First-principles data

| Compound | Space group | Method | Result | measured |
|---|---|---|---|---|
| Sc2PtGa3 | Fmmm | r²SCAN | color coordinate L* 78; a* -1; color parameter b* 3; C*ab 4 | - |
| Cs2Mo3O10 | C2/c | r²SCAN | K/G 2.56; longitudinal acoustic velocity 2.83 km s⁻¹; S-wave velocity VS 1.43 km s⁻¹; average sound velocity 1.61 km s⁻¹; characteristic Debye temperature Θ 178 K; minimum lattice thermal conductivity 0.44 W/(m·K) | - |
| NbNi12Zn3 | P4/mmm | r²SCAN | μ_Nb -0.06 Bohr magnetons | - |
| Nb6InSn | Amm2 | r²SCAN | bulk modulus 160 GPa | - |
| CaGaAl | P6_3mc | r²SCAN | mean Bader charge on calcium atoms 1.30 e; mean Bader charge on gallium atoms -1.65 e; mean Bader charge on aluminum atoms 0.34 e | - |
| BaGeReO6 | P312 | r²SCAN | net magnetization 0.00 μ_B/atom | - |
| LaRhSi3 | I4mm | r²SCAN | n(Si 3p) per atom summed over filled states 2.6; mean energy of the filled silicon 3p states measured from the Fermi level -3.80 eV | - |
| La3CoIn | P1 | r²SCAN | plasma frequency 1.64 eV; root-mean-square Fermi velocity 1.94 ×10⁵ m/s; product of electrical resistivity ρ and carrier mean free path λ 37.9 ×10⁻¹⁶ Ω m²; ωp,min 1.41 eV; ħω_p (max) 1.87 eV; resistivity–mean free path product along the best axis 30.6 ×10⁻¹⁶ Ω m² | - |
| ZrI2Br | Ama2 | r2SCAN+rVV10 | principal component of the electric field gradient at the zirconium site -11.4 ×10²¹ V/m²; Zr quadrupolar asymmetry parameter ηQ 0.02; Zr quadrupolar coupling constant CQ (absolute value) 48.4 MHz; highest Zr NQR frequency 14.5 MHz; principal component of the electric field gradient at the bromine site -10.7 ×10²¹ V/m²; Br quadrupolar asymmetry parameter ηQ 0.64 | - |
| CaMg14MnO16 | P4/mmm | r2SCAN+U | c-axis hole mass mh,c 1.2 m₀ | - |
| FeAl2O4 | I4_1/amd | r2SCAN+U | bulk modulus 206 GPa | FeAl2O4 (spinel, Fd-3m): bulk modulus = 210.3 GPa (298 K, adiabatic, ultrasonic pulse) |
| NaTl3Pa2S6 | C2/m | r2SCAN+rVV10 | shortest Pa–S bond length 2.57 Å; shortest Na–S bond length 2.85 Å; shortest Tl–S bond length 3.14 Å | - |
| AgPbFeF6 | P4_2nm | HSE | largest absolute integrated magnetization in any Fe atomic sphere 4.12 Bohr magnetons | - |
| ZrRhCu | Cmcm | r²SCAN | mean atoms-in-molecules (AIM) basin volume for Zr 13.8 Å3; mean atoms-in-molecules (AIM) basin volume for Rh 20.6 Å3; mean atoms-in-molecules (AIM) basin volume for Cu 13.9 Å3 | - |
| Hf3Co2Ir | Cmmm | r²SCAN | optical absorption per unit volume of a small spherical particle in water between 400 and 700 nm 11 μm²/μm³; optical absorption per unit volume of a small spherical particle in water between 700 and 1350 nm 6.9 μm²/μm³ | - |
| YRhGe | Cmcm | r²SCAN | unscreened Drude ħω_p 3.49 eV; minimum unscreened plasma energy over polarizations 2.52 eV; energy of the lowest-lying plasmon 16.63 eV; fraction of incident sunlight absorbed by an opaque specimen 46 %; light transmittance τv of a 10 nm layer 20 %; spectral width of the indefinite-permittivity range 0.00 eV | - |
| MgPa2S5 | Pbam | r²SCAN | CBM effective mass 1.40 m₀ | - |
| Y4Co | Fdd2 | r²SCAN | mean Bader charge on yttrium atoms 0.72 e; mean Bader charge on cobalt atoms -2.87 e | - |
| LaPd4CuZn2 | R-3m | r²SCAN | real dielectric function ε1(633 nm) -8.2; absorptive part ε2 of the complex permittivity for 633 nm light 15 | - |
| CsNaTiS3 | C2/c | r2SCAN+rVV10 | n(Cs 5p) per atom summed over filled states 6.0; band center ε_5p − E_VBM of occupied Cs states -7.46 eV; n(Ti 3d) per atom summed over filled states 2.6; n(S 3p) per atom summed over filled states 4.9; band center ε_3p − E_VBM of occupied S states -1.72 eV | - |
| Y3Mg2Cu7 | R-3m | r²SCAN | plasma frequency 4.27 eV; root-mean-square Fermi velocity 4.34 ×10⁵ m/s; product of electrical resistivity ρ and carrier mean free path λ 12.5 ×10⁻¹⁶ Ω m²; ωp,min 4.23 eV; ħω_p (max) 4.35 eV; resistivity–mean free path product along the best axis 12.2 ×10⁻¹⁶ Ω m² | - |
| Hf2BiP | R3m | r²SCAN | color coordinate L* 77; a* -3; color parameter b* 3; C*ab 4 | - |
| AgNiRuF6 | P-31c | HSE | largest absolute integrated magnetization in any Ni atomic sphere 1.76 Bohr magnetons; largest absolute integrated magnetization in any Ru atomic sphere 0.67 Bohr magnetons | - |
| NaLi6IrO6 | C2/m | r²SCAN | computed smallest valence-to-conduction band separation at the same k-point 0.45 eV; computed SOC-corrected band gap 0.41 eV | - |
| C12H8N4S | C2/c | r²SCAN | Eg (r2SCAN, no SOC) 2.81 eV | - |
| MnNbO4 | I-4m2 | r2SCAN+U | manganese 3d density of states at the Fermi energy per eV per manganese atom 0.058; niobium 4d density of states at the Fermi energy per eV per niobium atom 0.004; oxygen 2p density of states at the Fermi energy per eV per oxygen atom 0.022 | - |
| CsZnF3 | P6_3/mmc | r²SCAN | CBM effective mass 0.51 m₀ | - |
| ZrIr6Si4 | P-6m2 | r²SCAN | bulk modulus 274 GPa | - |
| Ag3Ga | Imm2 | r²SCAN | bulk modulus 98 GPa | - |
| YNi4In | Cmmm | r²SCAN | yttrium 4d density of states at the Fermi energy per eV per yttrium atom 0.46; nickel 3d density of states at the Fermi energy per eV per nickel atom 0.63; indium 5s density of states at the Fermi energy per eV per indium atom 0.066; indium 5p density of states at the Fermi energy per eV per indium atom 0.29 | - |
| Pd5Bi3 | Cmcm | r²SCAN | real dielectric function ε1(633 nm) -7.2; absorptive part ε2 of the complex permittivity for 633 nm light 20 | - |
| Ba8CaY3Cu12O24 | C2/m | r2SCAN+U | enthalpy of formation -2.13 eV/atom | - |